DFT results

Na2Ga2OSe3 (C2, monoclinic), +0.5% [010] uniaxial strain by TASK -> calculated band gap 3.45 eV